First-principles data

With rev-vdW-DF2, we obtain for SnTe₂(01-11) in P-3m1 an E_vac − E_F of 4.95 eV.
With r2SCAN+rVV10, we obtain for the (001) surface of In4SnBi4 in I4/m an E_vac − E_F of 4.23 eV.
Calculations on Nb₃Ge(130) in P4₂/n with r2SCAN yield an E_vac − E_F of 3.92 eV.
Calculations on Ni₄Hg₂Ga₃(001) in I4/mmm (spin polarisation off) with r2SCAN yield an E_vac − E_F of 4.30 eV.
Calculations on ThRu₂Si₂(103) in I4/mmm with r2SCAN+rVV10 yield an E_vac − E_F of 4.05 eV.
Calculations on the (101) surface of TbFeB4 in Pbam with r2SCAN yield an E_vac − E_F of 3.70 eV.
Calculations on the (211) surface of Sc4Cu3Ag in Im-3m with r2SCAN yield an E_vac − E_F of 3.37 eV.
With r2SCAN+rVV10, we obtain for Ta₂FeCoSiSb(010) in Pmn2₁ (spin polarisation off) an E_vac − E_F of 4.36 eV.
Calculations on Re₃TcGa₂Al₂Si₄(110) in P4mm with r2SCAN yield an E_vac − E_F of 4.39 eV.
With PBEsol, we obtain for Ni₂TaSi(11-23) in P6₃/mmc (spin polarisation off) an E_vac − E_F of 4.41 eV.
With r2SCAN, we obtain for the (21-31) surface of La3IrO6 in R-3 an E_vac − E_F of 3.62 eV.
With r2SCAN, we obtain for Pt₅In₃(221) in Cmmm an E_vac − E_F of 4.80 eV.
With r2SCAN, we obtain for Cu3Au-type Ag₃Au(110) an E_vac − E_F of 4.40 eV.
With r2SCAN, we obtain for TiTa₆Fe₆(01-15) in R-3m an E_vac − E_F of 4.01 eV.
Calculations on YPd₂Ga(10-16) in P6₃/mmc with PBEsol yield an E_vac − E_F of 3.57 eV.
With r2SCAN, we obtain for OsIr₂(051) in Immm an E_vac − E_F of 5.21 eV.
Calculations on ErRh₃Be₂(001) in Imma with PBEsol yield an E_vac − E_F of 4.28 eV.
With r2SCAN, we obtain for ordered Ta₁.₅Nb₀.₅Ni(131) in Cmmm (spin polarisation off) an E_vac − E_F of 4.41 eV.
With r2SCAN+rVV10, we obtain for AgCdZnTe₃(101) in C2/m an E_vac − E_F of 5.08 eV.
With r2SCAN, we obtain for ZrSn₂(001) in Fddd an E_vac − E_F of 4.21 eV.
With PBEsol, we obtain for Ho₂Pt(112) in Pnma an E_vac − E_F of 3.47 eV.
Calculations on Ni₆GeSi₂(30-32) in P-62m (spin polarisation off) with r2SCAN yield an E_vac − E_F of 4.79 eV.
With r2SCAN, we obtain for Ni₆Si₂B(10-10) in P-62m (spin polarisation off) an E_vac − E_F of 5.02 eV.
With r2SCAN, we obtain for Zr₃Nb₂Ga₃B(10-10) in P6₃/mcm an E_vac − E_F of 4.96 eV.
Calculations on the (10-11) surface of Re2C in P63/mmc with r2SCAN yield an E_vac − E_F of 5.07 eV.
Calculations on Th₂GeSe(100) in I4₁/amd with r2SCAN+rVV10 yield an E_vac − E_F of 3.14 eV.
With PBEsol, we obtain for LuRh₂Pb(110) in Fm-3m an E_vac − E_F of 3.91 eV.
With r2SCAN, we obtain for the (013) surface of Zr2GaSi3 in Pmma an E_vac − E_F of 4.01 eV.
Calculations on Ag₃Au₂Zn₂(0001) in R-3m with r2SCAN yield an E_vac − E_F of 4.80 eV.
With r2SCAN, we obtain for NiPd₂Si₃(013) in Pnma (spin polarisation off) an E_vac − E_F of 4.79 eV.
With r2SCAN, we obtain for Y₂RhAs₂(10-13) in P6₃/mmc an E_vac − E_F of 3.76 eV.
With r2SCAN, we obtain for Pd₃IrTe₄(10-10) in P-3m1 an E_vac − E_F of 4.93 eV.